Calculated properties

thermal ALD of PtSi on Si-terminated PtSi(011) (axes b < a < c) from Pt(CH3)3Cp, then SiH2I2 (doses: 10 Pa for 2 s then 100 Pa for 10 s, with 5 s purges) was studied in a mean-field microkinetic model on optB88-vdW//rev-vdW-DF2 (worse than guessing on published processes) (remark: this model missed its lab check; the model has no sink for the precursor's carbon, so any that stays limits growth; some by-products' volatility is assumed; no growth of PtSi, with solid C favoured; that may be false, as this functional puts deposition too far uphill; not yet steady), where its net Pt growth per cycle (300 °C) equals 0.0070 atoms/nm² and its net Si growth per cycle (300 °C) equals 0.0070 atoms/nm².